Formula	Symmetry	System	Method	Result
cesium gallium hydride CsGaH2	Cmcm	-	r2SCAN	ρ_calc 3.79 g/cm^3; energy relative to competing phases 18 meV atom⁻¹; cohesive energy per atom 2.35 eV per atom
BaSiSe3	Pnma	-	r2SCAN	incompressibility 35 GPa
scandium oxide Sc5O7	C2/m	(001) facet	r2SCAN+rVV10	E_surf 1.53 J/m^2
hafnium zirconium tungsten carbide HfZr2WC4	P63mc	-	r2SCAN	net magnetization 0.00 μB/atom